crystal; system; method; remark; mean displacement of the anion sublattice relative to the cation sublattice [Å]; path-averaged effective charge of an anion [e]
Ti-doped polar orthorhombic HfO2 (Pca2₁) with Ti on 6.25% of cation sites; -2% biaxially strained (001) film, disorder represented by a single Hf30Ti2O64 SQS, concerted polarization flip, polar and spacer layers exchanging roles; r²SCAN+rVV10; -; 0.605; -2.03
w-Al0.67Sc0.33N:(Ti,C) with Ti substituting 4.17% of cations and C substituting 4.17% of anions; 0 GPa, one Al30Sc16Ti2C2N46 quasirandom supercell, spatially uniform +P to −P switching through P6_3/mmc; r²SCAN+rVV10; -; 0.995; -3.07
Hf0.5Zr0.5O2, polar orthorhombic phase (Pca21); (001)-oriented film at -2% epitaxial strain, biaxial, one Hf16Zr16O64 special quasirandom structure, uniform switching through the t-phase; r²SCAN+rVV10; -; 0.606; -2.03
polar orthorhombic (Pca21) ZrO2 with In on 12.5% of the cation sites and Ta on 12.5% of the cation sites; stress-free, one quasi-random Zr24In4Ta4O64 cell, uniform polarization reversal with oxygen crossing the cation planes, through Pbcm; r²SCAN+rVV10; -; 0.702; -2.02
HfO2:Bi (Pca2₁, 6.25% cation-site substitution, 1.56% of O sites vacant for charge balance); fully relaxed at zero stress, one Hf30Bi2O63 special quasirandom structure, uniform switching path that exchanges the polar and spacer layers; r²SCAN+rVV10; -; 0.540; -1.92
polar orthorhombic (Pca21) HfO2 with Zr on 50% of the cation sites, with the dopants filling adjacent cation planes in turn, normal to the polar phase's b axis; stress-free, Hf16Zr16O64 cell, uniform polarization reversal with oxygen crossing the cation planes, through Pbcm; r²SCAN+rVV10; -; 0.693; -2.03
polar orthorhombic (Pca21) HfO2 with La on 6.25% of the cation sites and W on 3.12% of the cation sites; stress-free, one quasi-random Hf29La2WO64 cell, uniform polarization reversal through the tetragonal structure; r²SCAN+rVV10; -; 0.560; -1.95
Sn-doped polar orthorhombic (Pca2_1) ZrO2 with Sn on 3.12% of the cation sites and uncompensated vacancies on 1.56% of the O sites; stress-free, one Zr31SnO63 SQS, homogeneous ferroelectric reversal along the tetragonal-mediated path; r²SCAN+rVV10; -; 0.521; -2.01
Ce-doped polar orthorhombic Hf0.5Zr0.5O2 (Pca2₁) with Ce on 9.38% of cation sites; fully relaxed at zero stress, one Zr15Hf14Ce3O64 special quasirandom structure, uniform switching path that exchanges the polar and spacer layers; r²SCAN+rVV10; -; 0.545; -1.95
HfO2:La (Pca2₁, 12.5% cation-site substitution, 3.12% of O sites vacant for charge balance); unstressed, one Hf28La4O62 SQS, uniform polarization inversion, SA-type oxygen displacement across the cation planes, Pbcm structure on the path; r²SCAN+rVV10; includes an atom's hop to another site; 0.816; -2.02
Hf0.5Zr0.5O2:Lu (Pca2₁, 12.5% cation-site substitution, 3.12% of O sites vacant for charge balance); unstressed, one Hf14Zr14Lu4O62 SQS, uniform polarization inversion, SA-type oxygen displacement across the cation planes, Pbcm structure on the path; r²SCAN+rVV10; -; 0.769; -2.01
Hf0.5Zr0.5O2:Mg (Pca2₁, 3.12% cation-site substitution, 1.56% of O sites vacant for charge balance); +2% biaxially strained (001) film, disorder represented by a single Zr16Hf15MgO63 SQS, concerted polarization flip, polar and spacer layers exchanging roles; r²SCAN+rVV10; -; 0.500; -1.88
ZrO2:Sr (Pca2₁, 3.12% cation-site substitution, 1.56% of O sites vacant for charge balance); (001)-oriented film at +2% epitaxial strain, biaxial, one Zr31SrO63 special quasirandom structure, uniform switching through the t-phase; r²SCAN+rVV10; the tetragonal structure is no minimum here, so the path may pass by others; 0.480; -1.89
polar orthorhombic (Pca21) HfO2 with Nb on 3.12% of the cation sites and N on 1.56% of the anion sites; stress-free, one quasi-random Hf31NbO63N cell, uniform polarization reversal through the tetragonal structure; r²SCAN+rVV10; -; 0.571; -1.95
GaN (wurtzite), Mg content 8.33% and Ti content 8.33% of cation sites; 0 GPa, one Ga40Mg4Ti4N48 quasirandom supercell, spatially uniform +P to −P switching through P6_3/mmc; r²SCAN+rVV10; -; 1.252; -3.00
w-Al0.83Sc0.17N:La with La at 8.33% of cation sites; 0 GPa, one Al36Sc8La4N48 quasirandom supercell, spatially uniform +P to −P switching through P6_3/mmc; r²SCAN+rVV10; -; 1.138; -2.98